Calculated properties

Calculations on a vacancy of Ga next to interstitial H in zinc-blende GaP (space group F-43m) (charge 0, spin 1, about C3v symmetry, nucleus: P with 4 Ga at 2.36 to 2.37 Å, 3.9 Å from the atom with the most spin, mean of 3 alike) with r2SCAN on HSE06 geometries yield a net unpaired spin inside the atomic Voronoi polyhedron of 0.032 electrons. With HSE, we obtain for interstitial Ir in zinc-blende GaAs (space group F-43m) (charge +2, spin 1/2, about Cs symmetry, nucleus: Ir with 4 As at 2.42 to 2.46 Å and 1 Ga at 2.43 Å, part of the defect and with the most spin) a net unpaired spin inside the atomic Voronoi polyhedron of 0.482 electrons, a s-projected spin magnetization within the atom's PAW sphere of 0.025 electrons, a p-orbital spin population in the atom's PAW sphere of 0.014 electrons, a d contribution to the site's PAW-sphere spin magnetisation of 0.362 electrons and a Nf↑ − Nf↓ in the atom's PAW sphere of -0.001 electrons. With PBEsol on HSE06 geometries, we obtain for a Ca atom occupying a Hf lattice site in monoclinic HfO₂ (space group P2₁/c, No. 14) (charge -1, spin 1/2, about C1 symmetry, nucleus: Hf with 7 O at 2.04 to 2.20 Å, 2.09 Å from the atom with the most spin) (remark: this charge is never the stable one) a net unpaired spin inside the atomic Voronoi polyhedron of -0.013 electrons. Calculations on C on O's site next to F on O's site in alpha-Al2O3 (space group R-3c) (charge 0, spin 1/2, about C1 symmetry, nucleus: C with 4 Al at 1.90 to 1.97 Å, part of the defect and with the most spin) with r2SCAN on HSE06 geometries yield a net unpaired spin inside the atomic Voronoi polyhedron of 0.736 electrons. Calculations on the La-La pair (La_Hf–La_Hf) in hafnon (HfSiO₄) (charge 0, spin 1, about C1 symmetry, nucleus: Hf with 8 O at 2.03 to 2.30 Å, 2.09 Å from the atom with the most spin) with PBEsol on HSE06 geometries (remark: the defect's images may have set the spin's place) yield a net unpaired spin inside the atomic Voronoi polyhedron of -0.008 electrons. Calculations on the C-Ti pair (C_O–Ti_Hf) in ordered Hf₀.₅Zr₀.₅O₂ (space group Pc, No. 7) (polar orthorhombic phase, Hf and Zr in alternate (001) planes, charge -1, spin 1/2, on the O site with 2 Hf and 1 Zr at a mean 2.11 Å, about C1 symmetry, nucleus: Ti with 1 C at 1.90 Å and 6 O at 2.06 to 2.42 Å, part of the defect, 1.9 Å from the atom with the most spin) with PBEsol on HSE06 geometries (remark: this charge is never the stable one) yield a net unpaired spin inside the atomic Voronoi polyhedron of 0.116 electrons. Calculations on a Be atom occupying a C lattice site in 4H-SiC (4H polytype, charge +3, spin 1/2, on the quasi-cubic site of C, about C1 symmetry, nucleus: Si with 4 C at 1.87 to 1.89 Å, 3.07 Å from the atom with the most spin) with r2SCAN on HSE06 geometries yield a net unpaired spin inside the atomic Voronoi polyhedron of 0.006 electrons. With DD-PBE0 on HSE06 geometries, we obtain for the Sc-H pair (Sc_Al–Hᵢ) in w-AlN (charge 0, spin 1/2, about Cs symmetry, nucleus: Sc with 1 H at 2.03 Å and 4 N at 2.05 to 2.11 Å, part of the defect, 2.03 Å from the atom with the most spin) (remark: this charge is never the stable one) a net unpaired spin inside the atomic Voronoi polyhedron of 0.024 electrons. With r2SCAN on HSE06 geometries, we obtain for a vanadium atom occupying a Ti lattice site in rutile (TiO₂) (charge -1, spin 1, about D2h symmetry, nucleus: V with 6 O at 2.00 to 2.01 Å, part of the defect and with the most spin) a net unpaired spin inside the atomic Voronoi polyhedron of 1.710 electrons. With HSE, we obtain for the Si-Ti pair (Si_N–Ti_Si) in beta-Si₃N₄ (space group P6₃/m, No. 176) (charge +2, spin 3/2, on the N site with 3 Si at a mean 1.74 Å, about Cs symmetry, nucleus: Si with 4 N at 1.72 to 1.79 Å, 3.5 Å from the atom with the most spin, mean of 2 alike) (remark: the ground state is unsure) a net unpaired spin inside the atomic Voronoi polyhedron of 0.004 electrons, a s-projected spin magnetization within the atom's PAW sphere of 0.002 electrons and a p-orbital spin population in the atom's PAW sphere of 0.002 electrons. With DD-PBE0 on HSE06 geometries, we obtain for the Al-P pair (Al_Si–P_Si) in sinoite (Si₂N₂O) (charge +1, spin 1/2, about C1 symmetry, nucleus: Si with 1 O at 1.62 Å and 3 N at 1.70 to 1.76 Å, 1.76 Å from the atom with the most spin) a net unpaired spin inside the atomic Voronoi polyhedron of -0.001 electrons. With HSE, we obtain for the Cl-La pair (Cl_O–La_Zr) in monoclinic ZrO₂ (space group P2₁/c, No. 14) (charge +1, spin 1/2, on the O site with 3 Zr at a mean 2.09 Å, about C1 symmetry, nucleus: La with 6 O at 2.25 to 2.46 Å and 1 Cl at 2.84 Å, part of the defect, 3.75 Å from the atom with the most spin) (remark: this charge is never the stable one) a net unpaired spin inside the atomic Voronoi polyhedron of 0.000 electrons. With r2SCAN on HSE06 geometries, we obtain for N on O's site next to N on O's site in hexagonal La2O3 (space group P-3m1) (charge -1, spin 1/2, on the O site with 6 La at a mean 2.73 Å and the O site with 4 La at a mean 2.39 Å, about Cs symmetry, nucleus: La with 6 O at 2.37 to 2.80 Å and 1 N at 2.74 Å, 2.74 Å from the atom with the most spin) (remark: this charge is never the stable one) a net unpaired spin inside the atomic Voronoi polyhedron of -0.006 electrons. Calculations on a vanadium atom occupying a Si lattice site in zinc-blende Si₀.₅Ge₀.₅ (space group F4̄3m, No. 216) (an ordered alloy, charge -1, spin 1, about Td symmetry, nucleus: Ge with 3 Si at 2.38 to 2.39 Å and 1 V at 2.47 Å, 2.47 Å from the atom with the most spin, mean of 4 alike) with HSE yield a net unpaired spin inside the atomic Voronoi polyhedron of -0.045 electrons, a s-projected spin magnetization within the atom's PAW sphere of -0.014 electrons, a p-orbital spin population in the atom's PAW sphere of -0.040 electrons and a d contribution to the site's PAW-sphere spin magnetisation of 0.008 electrons. With HSE, we obtain for a Sn atom occupying an Y lattice site in cubic Y₂O₃ (space group Ia3̄, No. 206) (charge 0, spin 1/2, on the Y site with 6 O at a mean 2.28 Å, about S6 symmetry, nucleus: Y with 6 O at 2.25 to 2.33 Å, 4.0 Å from the atom with the most spin, mean of 6 alike) (remark: this charge is never the stable one) a net unpaired spin inside the atomic Voronoi polyhedron of 0.004 electrons, a s-projected spin magnetization within the atom's PAW sphere of 0.001 electrons, a p-orbital spin population in the atom's PAW sphere of 0.001 electrons and a d contribution to the site's PAW-sphere spin magnetisation of 0.002 electrons. Calculations on the Si-vacancy pair (Si_B–V_B) in c-BN (charge 0, spin 1, about Cs symmetry, nucleus: B with 4 N at 1.51 to 1.58 Å, 4.1 Å from the atom with the most spin, mean of 2 alike) with r2SCAN on HSE06 geometries yield a net unpaired spin inside the atomic Voronoi polyhedron of -0.003 electrons.